Calculated properties

Crystal & Space group & System & experimental value & Method & Remark & Result \\
\hline
SrRu₂SiP(1 0 0) surface & I4mm, #107 & t_film = 8.2 Å & - & DFT-HSE06 & - & DOS near E_F (about ±0.2 eV) 0.405 states/eV per atom \\
BaAsF & Cmcm, #63 & - & - & DFT-PBEsol & doubtful & DOS near E_F (about ±0.2 eV) 0.159 states/eV per atom \\
BaPdAs(112̄0) surface & P6̄m2, #187 & t_film = 10.8 Å & - & rev-vdW-DF2 & - & DOS near E_F (about ±0.2 eV) 0.796 states/eV per atom \\
Ti₃Cu₂Al₄(0 1 0) surface & C2/m, #12 & t_film = 8.5 Å & - & HISS & - & DOS near E_F (about ±0.2 eV) 0.414 states/eV per atom \\
InSn₂Sb(1 1 0) surface & I4̄2d, #122 & t_film = 7.0 Å & - & DFT-PBEsol & - & DOS near E_F (about ±0.2 eV) 0.236 states/eV per atom \\
KOsOBr4 & C2/m & - & - & r²SCAN+rVV10 & - & DOS near E_F (about ±0.2 eV) 0.540 states/eV per atom; spin polarisation of the electronic states near the Fermi level -46.35 %; max. atomic spin moment m_s 0.361 μB \\
SrCaAuAg & - & (110) film, about 8 Å thick & - & DFT-HSE06 & - & DOS near E_F (about ±0.2 eV) 0.564 states/eV per atom \\
Ca2Ni & Pnma & (010) surface, 5.9 Å film & - & HSE12s & doubtful & DOS near E_F (about ±0.2 eV) 0.472 states/eV per atom \\
HfCu₂In & - & (110) film, thickness: approx. 9 Å & - & rev-vdW-DF2 & - & DOS near E_F (about ±0.2 eV) 0.471 states/eV per atom \\
Ti3Al7 & C2/m & (110) surface, 3.7 Å film & - & r²SCAN+rVV10 & - & DOS near E_F (about ±0.2 eV) 0.662 states/eV per atom \\
MgY₂S₃(112̄0) surface & P3̄m1, #164 & t_film = 7.6 Å & - & DFT (LDA) & - & DOS near E_F (about ±0.2 eV) 0.470 states/eV per atom \\
MgLaSn(1 0 0) surface & P4/nmm, #129 & t_film = 13.8 Å & - & r²SCAN+SOC & - & DOS near E_F (about ±0.2 eV) 0.767 states/eV per atom \\
Mg₄Rh₅Ge(1 1 0) surface & P4/mmm, #123 & t_film = 6.5 Å & - & DFT-PBEsol & - & DOS near E_F (about ±0.2 eV) 0.887 states/eV per atom \\
Ta₂Mo₃(1 1 0) surface & P4/mmm, #123 & t_film = 4.5 Å & - & DFT-HSE06 & doubtful & DOS near E_F (about ±0.2 eV) 0.937 states/eV per atom \\
Mg₃Pd₂In & P4/mmm, #123 & - & - & rev-vdW-DF2 & - & DOS near E_F (about ±0.2 eV) 0.322 states/eV per atom \\
TaCrB₄(112̄0) surface & P6/mmm, #191 & t_film = 6.1 Å & - & DFT-PBEsol & - & DOS near E_F (about ±0.2 eV) 0.403 states/eV per atom; max. atomic spin moment m_s 0.000 μB \\
PdGaAl & I4mm, #107 & - & - & DFT (LDA) & - & DOS near E_F (about ±0.2 eV) 0.234 states/eV per atom; mean carrier speed at the Fermi energy 10.28 10⁵ m/s \\
ScAg2Zn & Cmcm & (001) surface, 6.9 Å film & - & DFT-PBEsol & - & DOS near E_F (about ±0.2 eV) 1.083 states/eV per atom \\
WCo₂Al(1 1 0) surface & P4/mmm, #123 & t_film = 9.6 Å & - & DFT-r2SCAN & - & DOS near E_F (about ±0.2 eV) 0.714 states/eV per atom \\
Y₂ZrAs₃(1 1 0) surface & I4/mmm, #139 & t_film = 8.4 Å & - & DFT-HSE06 & - & DOS near E_F (about ±0.2 eV) 0.233 states/eV per atom \\
CuIn₅(1 0 0) surface & I4/mcm, #140 & t_film = 10.4 Å & - & WC & - & DOS near E_F (about ±0.2 eV) 0.442 states/eV per atom \\
Mn₃Ga & P6₃/mmc, #194 & - & Mn3Ga (D0_22, I4/mmm): ordered moment = 3.29 μB (for Mn, 2b site, total magnitude, tilted 21 deg from c-axis, neutron diffraction) & DFT-PBEsol & not the ground state & DOS near E_F (about ±0.2 eV) 1.501 states/eV per atom; spin polarisation of the electronic states near the Fermi level 62.27 %; max. atomic spin moment m_s 1.023 μB \\
Ta4Pt5Zn & P4/mmm & (101) surface, 11.1 Å film & - & r²SCAN+SOC & - & DOS near E_F (about ±0.2 eV) 0.611 states/eV per atom \\
TaV5W6 & - & (001) film, about 13 Å thick ({110} on the underlying cubic axes), with Hf for the outermost V & - & DFT-r2SCAN & - & DOS near E_F (about ±0.2 eV) 0.809 states/eV per atom \\
PtGaAl4 & I41/amd & (110) surface, 10.5 Å film & - & DFT (LDA) & - & DOS near E_F (about ±0.2 eV) 0.338 states/eV per atom \\
YZrGe & - & (100) film, ≈8-Å-thick layer with the outermost Y substituted by Tb, indices in the ordered crystal's lattice basis & - & DFT-PBEsol & - & DOS near E_F (about ±0.2 eV) 2.093 states/eV per atom; spin polarisation of the electronic states near the Fermi level -53.15 %; max. atomic spin moment m_s 5.830 μB \\
Hf₅N₄(0 0 1) surface & I4/m, #87 & t_film = 9.1 Å & - & HSEsol & - & DOS near E_F (about ±0.2 eV) 0.340 states/eV per atom \\
Ta₃W₃Mo & R3m, #160 & - & - & HSEsol & - & DOS near E_F (about ±0.2 eV) 0.549 states/eV per atom \\
LaFeGe₃ & I4mm, #107 & - & - & AM05 & - & DOS near E_F (about ±0.2 eV) 0.489 states/eV per atom \\
PdAu₄Al(0 1 0) surface & Amm2, #38 & t_film = 8.0 Å & - & N12 & - & DOS near E_F (about ±0.2 eV) 0.425 states/eV per atom \\
Ti(112̄0) surface & R3̄m, #166 & t_film = 4.3 Å & - & DFT-r2SCAN & - & DOS near E_F (about ±0.2 eV) 1.304 states/eV per atom \\
Ta₆VFe(1 0 0) surface & I4/mmm, #139 & t_film = 8.9 Å & - & GAM & - & DOS near E_F (about ±0.2 eV) 1.112 states/eV per atom \\